Compound & System & Functional & Remark & Mean electrostatic potential at layer 2's atoms minus layer 1's (from the bottom) [mV] & Mean electrostatic potential at layer 3's atoms minus layer 2's (from the bottom) [mV] \\
\hline
3-layer stack of InSe in AbbA CaaC AccA stacking & stacking notation starts at the bottom, capitals mark anions & rev-vdW-DF2 with spin-orbit coupling & not checked against measurements & 26.2 & -20.2 \\